Computed values

UO2F2 (R-3m); r2SCAN; density 6.15 g/cm³; energy relative to the most stable decomposition products -101 meV per atom; cohesive energy of the solid 6.05 eV per atom [measured: density 6.37 g/cm³]
AlFeO6Sr2 (P4/mmm, no. 123); r2SCAN+U; density 5.31 g/cm³; energy relative to the most stable decomposition products 42 meV per atom; density of states at the Fermi level 0.27 per eV per atom
F2KLi (C2/c, no. 15); r2SCAN; density 2.47 g/cm³; energy relative to the most stable decomposition products 29 meV per atom; cohesive energy of the solid 4.07 eV per atom
Co2GaTa (Fm-3m, no. 225); r2SCAN; density 11.85 g/cm³; energy relative to the most stable decomposition products -111 meV per atom; cohesive energy of the solid 5.43 eV per atom; density of states at the Fermi level 0.18 per eV per atom